Computed values

Q: What does DFT (r2SCAN) give for F incorporated on the O sublattice next to N incorporated on the O sublattice in hexagonal La<sub>2</sub>O<sub>3</sub> (space group P-3m1, #164) (q = 0, O sites with O–La = 2.73 Å (×6) and O–La = 2.37–2.45 Å (×4), respectively)?
A: The average net Bader charge of 2 lanthanum atoms at a distance of 2.1 Å from the defect centre is 2.01 e, the Q_La (Bader, single atom at r = 2.9 Å from the defect centre) is 2.08 e, the Bader charge on a single La atom at 3.5 Å from the defect centre, the lower of 2 distinct values there is 2.02 e, the partial charge q from Bader analysis of one La atom 3.5 Å away from the defect center, the higher in signed value of 2 types there is 2.09 e, the average net Bader charge of 2 oxygen atoms at a distance of 3.6 Å from the defect centre is -1.36 e and the average net Bader charge of 2 oxygen atoms at a distance of 3.7 Å from the defect centre is -1.37 e.